Simulation summary

At the MS-B86bl level, Ga4AlP2BiSb2 (Cm) shows a volume per atom of 26 Å3/atom.